First-principles data

a-InGaZnO (In:Ga:Zn = 3:1:1), In atom (bonded to 5 O; 3.70 Å from the defect) at an O vacancy holding one H (charge -1; as H on metal; the missing O was bonded to 2 In and 2 Zn; nearest metals Zn at 1.9 Å, In at 2.2 Å, In at 2.3 Å, Zn at 2.3 Å and Zn at 3.0 Å) by r2SCAN meta-GGA (remark: not checked against measurements; a learned potential made the glass; it may ionize in a larger cell; metals trap two of the electrons, and in HSE06 such forms are almost never as stable as charge +1; without the cell's charged background, about 0.2 eV higher per unit of positive charge; with the core hole its sign may differ) -> ΔE_B(In 1s, initial state) with respect to the pristine-film In average -0.09 eV, defect-induced initial-state shift in the In 1s binding energy of the same atom -0.17 eV
amorphous In-Ga-O with In:Ga = 2:1, In atom (bonded to 5 O; 3.64 Å from the defect) at interstitial H (charge -1; as a hydroxyl; nearest metals Ga at 2.4 Å, In at 2.5 Å, In at 2.6 Å, In at 2.6 Å and In at 2.9 Å) by r2SCAN meta-GGA (remark: not checked against measurements; a learned potential made the glass; it may ionize in a larger cell; metals trap two of the electrons, and in HSE06 such forms are almost never as stable as charge +1; without the cell's charged background, about 0.2 eV higher per unit of positive charge; with the core hole its sign may differ) -> ΔE_B(In 1s, initial state) with respect to the pristine-film In average 0.10 eV, defect-induced initial-state shift in the In 1s binding energy of the same atom 0.06 eV
amorphous In-Ga-O with In:Ga = 1:2, In atom (bonded to 6 O; 3.21 Å from the defect) at interstitial H (charge -1; as a hydroxyl; nearest metals Ga at 2.4 Å, Ga at 2.5 Å, Ga at 2.8 Å, In at 2.9 Å and In at 3.2 Å) by r2SCAN meta-GGA (remark: not checked against measurements; a learned potential made the glass; metals trap two of the electrons, and in HSE06 such forms are almost never as stable as charge +1; includes a lasting rearrangement of the glass; without the cell's charged background, about 0.2 eV higher per unit of positive charge; with the core hole its sign may differ) -> ΔE_B(In 1s, initial state) with respect to the pristine-film In average -0.25 eV, defect-induced initial-state shift in the In 1s binding energy of the same atom -0.07 eV
a-InGaZnO (In:Ga:Zn = 4:1:1), In atom (with a share of the trapped electrons; neighbours O at 2.08, 2.18, 2.21 and 2.23 Å; nearest metal In at 2.99 Å; 1.88 Å from the defect) at an O vacancy with one H 4.0 Å away (charge -1; as H on metal; the missing O was bonded to 4 In; the metals nearest to the vacant site are In at 1.7 Å, In at 1.9 Å, In at 2.0 Å, Zn at 3.7 Å and Ga at 3.8 Å) by r2SCAN meta-GGA (remark: not checked against measurements; a learned potential made the glass; metals trap two of the electrons, and in HSE06 such forms are almost never as stable as charge +1; without the cell's charged background, about 0.2 eV higher per unit of positive charge; with the core hole its sign may differ) -> ΔE_B(In 1s, initial state) with respect to the pristine-film In average 0.55 eV, defect-induced initial-state shift in the In 1s binding energy of the same atom 0.35 eV
a-InGaZnO (In:Ga:Zn = 1:1:2), In atom (bonded to 6 O; 3.85 Å from the defect) at an O vacancy with one H 2.1 Å away (charge -1; as H on metal; the missing O was bonded to 2 Ga and 1 Zn; the metals nearest to the vacant site are Ga at 1.4 Å, Ga at 1.4 Å, Zn at 2.1 Å, In at 3.1 Å and Zn at 3.1 Å) by r2SCAN meta-GGA (remark: not checked against measurements; a learned potential made the glass; metals trap two of the electrons, and in HSE06 such forms are almost never as stable as charge +1; without the cell's charged background, about 0.2 eV higher per unit of positive charge; with the core hole its sign may differ) -> ΔE_B(In 1s, initial state) with respect to the pristine-film In average -0.14 eV, defect-induced initial-state shift in the In 1s binding energy of the same atom -0.41 eV
amorphous In-Zn-O with In:Zn = 1:3, In atom (bonded to 6 O; 3.05 Å from the defect) at interstitial H (charge -1; as a hydroxyl; nearest metals In at 2.4 Å, In at 2.5 Å, Zn at 2.6 Å, Zn at 2.8 Å and In at 3.0 Å) by r2SCAN meta-GGA (remark: not checked against measurements; a learned potential made the glass; it may ionize in a larger cell; metals trap two of the electrons, and in HSE06 such forms are almost never as stable as charge +1; without the cell's charged background, about 0.2 eV higher per unit of positive charge; with the core hole its sign may differ) -> ΔE_B(In 1s, initial state) with respect to the pristine-film In average -0.73 eV, defect-induced initial-state shift in the In 1s binding energy of the same atom -0.03 eV
a-InGaZnO (In:Ga:Zn = 2:1:3), In atom (bonded to 6 O; 3.99 Å from the defect) at interstitial H (charge -1; as H on metal; nearest metals Zn at 1.6 Å, Zn at 1.7 Å, Ga at 2.5 Å, Zn at 2.5 Å and Ga at 3.0 Å) by r2SCAN meta-GGA (remark: not checked against measurements; a learned potential made the glass; usually not the lowest form at this charge; without the cell's charged background, about 0.2 eV higher per unit of positive charge; with the core hole its sign may differ) -> ΔE_B(In 1s, initial state) with respect to the pristine-film In average -0.23 eV, defect-induced initial-state shift in the In 1s binding energy of the same atom -0.05 eV
amorphous In-Ga-O with In:Ga = 1:1, In atom (with a share of the trapped electrons; neighbours O at 2.08, 2.10, 2.12 and 2.19 Å; nearest metal In at 3.00 Å; 1.97 Å from the defect) at an O vacancy (charge 0; the missing O was bonded to 3 In and 1 Ga; nearest metals In at 1.6 Å, In at 2.0 Å, Ga at 2.4 Å, In at 2.4 Å and In at 3.7 Å) by r2SCAN meta-GGA (remark: not checked against measurements; a learned potential made the glass; with the core hole its sign may differ) -> ΔE_B(In 1s, initial state) with respect to the pristine-film In average 0.39 eV, defect-induced initial-state shift in the In 1s binding energy of the same atom 0.30 eV
a-InGaZnO (In:Ga:Zn = 1:3:6), In atom (neighbours O at 2.11, 2.12, 2.21, 2.21, 2.27 and 2.32 Å; nearest metal Ga at 3.02 Å), quenched structure 6, no defects by r2SCAN meta-GGA (remark: not checked against measurements; a learned potential made the glass) -> ΔE_B(In 1s, initial state) with respect to the pristine-film In average -0.30 eV
amorphous In-Zn-O with In:Zn = 2:1, In atom (bonded to 5 O; 3.64 Å from the defect) at an O vacancy with one H 4.4 Å away (charge -1; as H on metal; the missing O was bonded to 2 In and 2 Zn; the metals nearest to the vacant site are In at 1.8 Å, In at 2.0 Å, Zn at 2.2 Å, Zn at 3.2 Å and In at 3.5 Å) by r2SCAN meta-GGA (remark: not checked against measurements; a learned potential made the glass; the structure isn't a minimum in HSE06; it may ionize in a larger cell; metals trap two of the electrons, and in HSE06 such forms are almost never as stable as charge +1; without the cell's charged background, about 0.2 eV higher per unit of positive charge; with the core hole its sign may differ) -> ΔE_B(In 1s, initial state) with respect to the pristine-film In average 0.20 eV, defect-induced initial-state shift in the In 1s binding energy of the same atom 0.02 eV
a-InGaZnO (In:Ga:Zn = 3:2:1), In atom (bonded to 5 O; to 4 O without the defect; 3.13 Å from the defect) at an O vacancy with one H 2.8 Å away (charge -1; as H on metal; the missing O was bonded to 4 In; the metals nearest to the vacant site are In at 1.7 Å, In at 2.0 Å, In at 2.2 Å, In at 2.4 Å and Ga at 3.4 Å) by r2SCAN meta-GGA (remark: not checked against measurements; a learned potential made the glass; it may ionize in a larger cell; metals trap two of the electrons, and in HSE06 such forms are almost never as stable as charge +1; without the cell's charged background, about 0.2 eV higher per unit of positive charge; with the core hole its sign may differ) -> ΔE_B(In 1s, initial state) with respect to the pristine-film In average -0.34 eV, defect-induced initial-state shift in the In 1s binding energy of the same atom -0.26 eV
amorphous In-Ga-O with In:Ga = 1:5, In atom (bonded to 6 O; 3.52 Å from the defect) at interstitial H (charge -1; as H on metal; nearest metals Ga at 1.5 Å, Ga at 2.2 Å, Ga at 2.6 Å, Ga at 3.2 Å and Ga at 3.3 Å) by r2SCAN meta-GGA (remark: not checked against measurements; a learned potential made the glass; usually not the lowest form at this charge; without the cell's charged background, about 0.2 eV higher per unit of positive charge; with the core hole its sign may differ) -> ΔE_B(In 1s, initial state) with respect to the pristine-film In average -0.06 eV, defect-induced initial-state shift in the In 1s binding energy of the same atom 0.03 eV
amorphous In-Ga-O with In:Ga = 3:1, In atom (neighbours O at 2.12, 2.15, 2.18, 2.26 and 2.34 Å; H at 1.90 Å; nearest metal In at 3.22 Å; 1.9 Å from the defect) at two interstitial H from a split H2 (charge 0; as one H on metal and a hydroxyl; the metals nearest to either H are In at 1.9 Å, In at 2.4 Å, Ga at 2.4 Å, In at 2.5 Å and In at 2.9 Å) by r2SCAN meta-GGA (remark: not checked against measurements; a learned potential made the glass; with the core hole its sign may differ) -> ΔE_B(In 1s, initial state) with respect to the pristine-film In average 0.08 eV, defect-induced initial-state shift in the In 1s binding energy of the same atom -0.08 eV
a-InGaZnO (In:Ga:Zn = 10:1:1), In atom (bonded to 6 O; 3.85 Å from the defect) (the lower in shift of 2 such) at an O vacancy (charge +2; the missing O was bonded to 2 In and 1 Zn; nearest metals Zn at 1.7 Å, In at 2.5 Å, In at 2.6 Å, In at 3.4 Å and In at 3.5 Å) by r2SCAN meta-GGA (remark: not checked against measurements; a learned potential made the glass; without the cell's charged background, about 0.2 eV higher per unit of positive charge; with the core hole its sign may differ) -> ΔE_B(In 1s, initial state) with respect to the pristine-film In average -0.18 eV, defect-induced initial-state shift in the In 1s binding energy of the same atom 0.26 eV
a-InGaZnO (In:Ga:Zn = 2:1:2), In atom (bonded to 5 O; to 4 O without the defect; 2.49 Å from the defect) at an O vacancy (charge +2; the missing O was bonded to 2 In and 1 Ga; nearest metals Ga at 2.0 Å, In at 2.2 Å, In at 2.5 Å, Ga at 3.3 Å and Zn at 3.6 Å) by r2SCAN meta-GGA (remark: not checked against measurements; a learned potential made the glass; includes a lasting rearrangement of the glass; without the cell's charged background, about 0.2 eV higher per unit of positive charge; with the core hole its sign may differ) -> ΔE_B(In 1s, initial state) with respect to the pristine-film In average 0.42 eV, defect-induced initial-state shift in the In 1s binding energy of the same atom 0.11 eV
amorphous In2O3, In atom (bonded to 4 O; 3.78 Å from the defect) at interstitial H (charge -1; as H on metal; nearest metals In at 1.7 Å, In at 3.1 Å, In at 3.1 Å, In at 3.2 Å and In at 3.5 Å) by r2SCAN meta-GGA (remark: not checked against measurements; a learned potential made the glass; usually not the lowest form at this charge; includes a lasting rearrangement of the glass; without the cell's charged background, about 0.2 eV higher per unit of positive charge; with the core hole its sign may differ) -> ΔE_B(In 1s, initial state) with respect to the pristine-film In average 0.30 eV, defect-induced initial-state shift in the In 1s binding energy of the same atom 0.01 eV
InGaZnO4 in the amorphous phase, In atom (with a share of the trapped electrons; neighbours O at 2.18, 2.48 and 2.50 Å; nearest metal Zn at 3.24 Å; 2.26 Å from the defect) at an O vacancy holding two H (charge 0; as one H on metal and a hydroxyl; the missing O was bonded to 3 In; nearest metals In at 2.0 Å, In at 2.2 Å, In at 2.3 Å, Zn at 3.0 Å and In at 3.2 Å) by r2SCAN meta-GGA (remark: not checked against measurements; a learned potential made the glass; includes a lasting rearrangement of the glass; with the core hole its sign may differ) -> ΔE_B(In 1s, initial state) with respect to the pristine-film In average -0.05 eV, defect-induced initial-state shift in the In 1s binding energy of the same atom -0.31 eV
a-InGaZnO (In:Ga:Zn = 1:4:1), In atom (bonded to 6 O; 3.72 Å from the defect) at an O vacancy holding one H (charge -1; as H on metal; the missing O was bonded to 1 In, 2 Ga and 1 Zn; nearest metals Zn at 2.1 Å, In at 2.2 Å, Ga at 2.2 Å, Ga at 2.8 Å and Zn at 3.1 Å) by r2SCAN meta-GGA (remark: not checked against measurements; a learned potential made the glass; it may ionize in a larger cell; metals trap two of the electrons, and in HSE06 such forms are almost never as stable as charge +1; without the cell's charged background, about 0.2 eV higher per unit of positive charge; with the core hole its sign may differ) -> ΔE_B(In 1s, initial state) with respect to the pristine-film In average -0.41 eV, defect-induced initial-state shift in the In 1s binding energy of the same atom 0.07 eV
amorphous In-Ga-Zn oxide (In:Ga:Zn = 3:1:2), In atom (neighbours O at 2.06, 2.13, 2.19, 2.22 and 2.22 Å; nearest metal Ga at 3.04 Å; 1.96 Å from the defect) at an O vacancy (charge +2; the missing O was bonded to 2 In, 1 Ga and 1 Zn; nearest metals In at 2.0 Å, Ga at 2.1 Å, In at 2.6 Å, Zn at 2.8 Å and Zn at 3.2 Å) by r2SCAN meta-GGA (remark: not checked against measurements; a learned potential made the glass; includes a lasting rearrangement of the glass; without the cell's charged background, about 0.2 eV higher per unit of positive charge; with the core hole its sign may differ) -> ΔE_B(In 1s, initial state) with respect to the pristine-film In average 0.43 eV, defect-induced initial-state shift in the In 1s binding energy of the same atom 0.51 eV
a-InGaZnO (In:Ga:Zn = 2:3:1), In atom (bonded to 5 O; to 6 O without the defect; 2.33 Å from the defect) at an O vacancy (charge 0; the missing O was bonded to 1 In and 2 Ga; nearest metals Ga at 1.6 Å, Ga at 1.6 Å, In at 2.3 Å, Ga at 3.5 Å and Ga at 3.8 Å) by r2SCAN meta-GGA (remark: not checked against measurements; a learned potential made the glass; with the core hole its sign may differ) -> ΔE_B(In 1s, initial state) with respect to the pristine-film In average 0.56 eV, defect-induced initial-state shift in the In 1s binding energy of the same atom 0.41 eV
a-InGaZnO (In:Ga:Zn = 5:1:3), In atom (bonded to 5 O; 3.57 Å from the defect) at an O vacancy holding one H (charge +1; as H on metal; the missing O was bonded to 4 In; nearest metals In at 2.0 Å, In at 2.0 Å, In at 2.3 Å, In at 3.6 Å and In at 3.6 Å) by r2SCAN meta-GGA (remark: not checked against measurements; a learned potential made the glass; without the cell's charged background, about 0.2 eV higher per unit of positive charge; with the core hole its sign may differ) -> ΔE_B(In 1s, initial state) with respect to the pristine-film In average 0.53 eV, defect-induced initial-state shift in the In 1s binding energy of the same atom 0.19 eV